DFT results

Calculations on O₄TiV in P2/c (start: HSE06) with G0W0@HSE06 yield a HSE06+G0W0 band gap of 1.75 eV, a minimum direct quasiparticle gap within a single spin channel (G_0W_0, HSE06 starting point) of 2.00 eV, an exchange splitting of the conduction band minimum from G0W0 on top of HSE06 of 0.62 eV and a splitting between majority- and minority-spin valence band edges in HSE06-based G0W0 of 1.64 eV. With G0W0@HSE06, we obtain for O₄TaTi in I4₁md (start: HSE06) a HSE06+G0W0 band gap of 2.42 eV, a minimum direct quasiparticle gap within a single spin channel (G_0W_0, HSE06 starting point) of 2.43 eV, an exchange splitting of the conduction band minimum from G0W0 on top of HSE06 of 0.00 eV and a splitting between majority- and minority-spin valence band edges in HSE06-based G0W0 of 0.00 eV.